First-principles data

SrMg2N2 (space group P4mm), neutral Sr vacancy (VSr), 30-atom cell, μi = μi(pure element) by GGA-PBEsol -> formation energy E_f 4.03 eV
LiGeBiTe3 (space group P3m1), Pb on the Bi site (PbBi), on 1 of 4 sublattice sites by HSE06 -> calculated largest energy gap near the Fermi level 1.278 eV, calculated energy gap between occupied and unoccupied states 0.000 eV
La2RhIn8 (space group Cmmm), Pb on the In site (PbIn) (site 1 of 3), on 1 of 24 sublattice sites by OFR2 -> DOS within ~0.4 eV of EF 0.410 states/eV per atom
HfAs (space group Cmcm) by BEEF-vdW -> V/N 19.6 Å3/atom
beta1-Cu3Al (space group Fm-3m), Zr on the Cu site (ZrCu) (next to 8 Cu), on 1 of 24 sublattice sites by r²SCAN -> DOS within ~0.4 eV of EF 0.371 states/eV per atom
Ta2GaC MAX phase (space group P63/mmc), P on the C site (PC), on 1 of 8 sublattice sites by r2SCAN+SOC (remark: doubtful: it includes the strain energy of another functional's geometry) -> energy of substitution 2.37 eV
ordered Sr0.375Ca0.625 (space group R-3m) by r2SCAN-L -> DOS within ~0.4 eV of EF 1.185 states/eV per atom
Sc5ZrN6 (space group C2/m) by rMS-RPBEl -> calculated electronic band gap 0.00 eV
Ca2Pd2In3, slab cut parallel to the (110) plane, ca. 8 Å thick, in the ordered crystal's own setting by r²SCAN -> work function φ 3.17 eV
BaPbSn2O6 (space group Pmm2), Sr on the Ba site (SrBa), on 1 of 4 sublattice sites by r2SCAN+rVV10 -> energy of substitution 0.10 eV
InNiO3 (space group R3c), Sn on the Ni site (SnNi), on 1 of 8 sublattice sites by r²SCAN (remark: doubtful) -> total magnetic moment per cell 7.999 μ_B
(0001)-oriented Co2Sn3 surface (space group P63/mmc), 18.9 Å thick film by r2SCAN+rVV10 -> calculated electronic band gap 0.00 eV
ordered Cd0.5Hg0.5S0.5Se0.5 (space group P3m1), Al on the Hg site (AlHg) (next to 1 S and 3 Se), 25% Al-doped by HSE06 -> calculated energy gap between occupied and unoccupied states 0.000 eV
SrMgAg5 (space group I-4m2), (100) surface, 3.6 Å film by r2SCAN+SOC (remark: doubtful: it includes the strain energy of another functional's geometry) -> surface formation energy 0.95 J/m^2
Pb7SnS8 (space group P4/mmm) by r2SCAN+rVV10 -> calculated energy gap between occupied and unoccupied states 0.000 eV
MgZn2 (space group C2/c) by r²SCAN -> minimum nearest-neighbour distance 2.691 Å
(110)-oriented Co2PtNi2Al5 surface (space group P4/mmm), 8.0 Å thick film by vdW-DF2 -> DOS within ~0.2 eV of EF 0.552 states/eV per atom
Mg2RhSi (space group P63/mmc) by MACE-MPA-0 (machine-learned potential) -> B0 98 GPa
InSbS (space group C2/m), two-dimensional structure, 4-layer-thick film by r2SCAN+D3(BJ) -> electron effective mass m* 0.21 m₀
ScSe2 (space group P-1), two-dimensional structure, 2-layer-thick film by r2SCAN+D3(BJ) -> cleavage energy Ecl 0.40 J/m^2
Ti3Au5 (space group P4/mmm) by LDA -> DOS within ~0.4 eV of EF 0.940 states/eV per atom, maximum spin magnetic moment on a single atom 0.000 μ_B
Ba2ScPd4Sn3 (space group P-4m2), neutral Sc-on-Pd antisite (site 3 of 3), 30-atom cell, from the pure elements by r²SCAN -> formation energy E_f 2.09 eV
CaZn7O8 (space group P3m1), Hg substituting for Zn (site 3 of 3), 14.3% Hg by DD-r2SCANH -> calculated largest energy gap near the Fermi level 2.511 eV, calculated energy gap between occupied and unoccupied states 2.511 eV
(11-20)-oriented AcTlSe2 surface (space group R-3m), 11.3 Å thick film by sX-LDA -> calculated smallest direct gap 1.548 eV
ordered Si1.5Ge0.5C (space group P-4m2) by r²SCAN -> DOS within ~0.4 eV of EF 0.149 states/eV per atom
Au3In2Sn, slab cut parallel to the (010) plane, about 8 Å thick, orientation given in the ordered crystal's axes, with silver in place of the outermost indium by HSE06 -> work function φ 4.42 eV
BaZnSn2 (space group C2/c), Au substituting for Zn, 1 in 8 by AM05 -> DOS within ~0.4 eV of EF 0.317 states/eV per atom
Sc2CrPt9 (space group P4/mmm) by r²SCAN -> a-axis lattice constant 3.950 Å, lattice parameter c 11.89 Å
(100)-oriented Rh3In surface (space group Pmmn), 4.5 Å thick film by r2SCAN+SOC -> DOS within ~0.2 eV of EF 0.939 states/eV per atom
Cu2SiTe4 (space group P-42m), Pd substituting for Cu, 1 in 8 by r²SCAN -> a-axis lattice constant 5.972 Å, lattice parameter c 5.477 Å, mean dopant–neighbour distance over the 4 closest atoms 2.592 Å, relative change in volume per atom 0.785 %
HfZrS2Se2, As substituting for S (next to 2 Hf and 1 Zr) in a sheet, 1 in 12 by r²SCAN -> a-axis lattice constant 3.726 Å, b 12.88 Å, vertical distance between the top and bottom atoms 3.255 Å, mean dopant–neighbour distance over the 3 closest atoms 2.633 Å, relative change in area per atom -0.507 %
Y4AuAl3 (space group P4/mmm) by r²SCAN -> DOS within ~0.2 eV of EF 0.588 states/eV per atom